Calculated properties

Q: What does r2SCAN+rVV10 with HSE06 band edges give for the cubic ZnSe(100)/cubic BaSnO₃(100) interface, coincidence cell 2?
A: The valence band discontinuity ΔEv (positive if higher in the film) is 0.848 eV and the conduction band discontinuity ΔEc (positive if higher in the film) is 0.605 eV.

Q: What does r2SCAN+rVV10 give for the hexagonal WSe₂(0001)/rock-salt MgO(100) interface?
A: The work per unit area to separate the interface into two free surfaces is 0.420 J/m², the minimum atom–atom distance between film and substrate is 3.09 angstrom and the interface dipole Δ is -0.0904 eV.

Task: estimate the a dielectric-dependent hybrid + spin-orbit coupling result for the K₀.₅Ag₀.₅NbO₃/AgNbO₃ heterojunction, (001) orientation, at the in-plane lattice constant of SrTiO₃.
Answer: valence band discontinuity ΔEv (positive if higher in the first layer) -0.394 eV, calculated energy gap of the first layer 2.59 eV and calculated energy gap of the second layer 2.18 eV

Q: What does r2SCAN+rVV10 with HSE06 band edges give for I4/mcm Mo2B(001) on Pnma YScO3(001), fit 2 (remark: this method failed a lab check: a barrier's change between two metals on one substrate)?
A: The n-type Schottky barrier height is 2.15 eV and the p-type Schottky barrier height is 4.15 eV.

Task: estimate the r2SCAN+rVV10 result for the corundum-structured Al₂O₃(0001)/Ta(110) interface.
Answer: interfacial distance 2.11 angstrom

Q: What does r2SCAN+rVV10 give for the perovskite GdGaO₃(100)/tetragonal CuGaS₂(110) interface?
A: The work per unit area to separate the interface into two free surfaces is 1.26 J/m², the minimum atom–atom distance between film and substrate is 1.91 angstrom and the interface dipole Δ is -1.29 eV.

Task: estimate the r2SCAN with HSE06 band edges result for an Os₃Mn electrode on Al₂O₃ (remark: a learned potential made the glass; doubtful).
Answer: p-type Schottky barrier height 3.82 eV

Task: estimate the r2SCAN+rVV10 result for the cubic ScAl₃(110)/cubic In₂O₃(110) interface (remark: this method failed a lab check: work of separation).
Answer: work per unit area to separate the interface into two free surfaces 2.82 J/m²

Task: estimate the r2SCAN+rVV10 with HSE06 band edges result for Pm-3m K3AuO(110) on Pmc21 AlGaN2(100) [wurtzite (11-20)], fit 2.
Answer: valence band discontinuity ΔEv (positive if higher in the film) 0.611 eV and conduction band discontinuity ΔEc (positive if higher in the film) -2.37 eV

Task: estimate the r2SCAN+rVV10 with HSE06 band edges result for P63/mmc La(0001) on P42/nmc HfO2(101) (remark: this method failed a lab check: a barrier's change between two metals on one substrate).
Answer: n-type Schottky barrier height 0.749 eV and p-type Schottky barrier height 5.56 eV

Q: What does r2SCAN+rVV10 give for Fm-3m HfO2(110) on Pnma YAlO3(100)?
A: The work per unit area to separate the interface into two free surfaces is 2.42 J/m², the minimum atom–atom distance between film and substrate is 2.09 angstrom and the interface dipole Δ is 0.193 eV.

Task: estimate the r2SCAN+rVV10 result for the monoclinic TaSe₃(101̄)/chalcopyrite MgGeAs₂(100) interface (remark: this method failed a lab check: work of separation).
Answer: work per unit area to separate the interface into two free surfaces 0.330 J/m²